GW (G0W0@r2SCAN) predicts that Pb3SSe2 in I4/mmm has a calculated band gap of 0.75 eV.
rMS-RPBEl gives Ga5N3As2 in R3m a calculated band gap of 0.00 eV.